Computed values

- InGaZnO4 (amorphous, low density, 5.24 g/cm³), O atom (bonded to 1 In and 2 Ga; 2.60 Å from the defect) at an O vacancy (charge 0; the missing O was bonded to 2 Ga and 1 Zn; nearest metals Ga at 1.6 Å, Ga at 1.7 Å, Zn at 2.6 Å, Ga at 3.3 Å and Zn at 3.5 Å): HSE06 on r²SCAN geometries (remark: such values missed their lab check; a learned potential made the glass) ¹⁷O quadrupolar coupling constant C_Q 5.44 MHz
- amorphous indium zinc oxide with an atomic In:Zn ratio of 2:1, O atom (bonded to 3 In and 1 Zn; 3.91 Å from the defect) at interstitial H (charge -1; as H on metal; nearest metals Zn at 1.7 Å, In at 1.8 Å, Zn at 3.0 Å, In at 3.2 Å and In at 3.3 Å): LAK on r²SCAN geometries (remark: such values missed their lab check; a learned potential made the glass; usually not the lowest form at this charge; the sign means little, as η is near 1) ¹⁷O quadrupolar coupling constant C_Q 1.70 MHz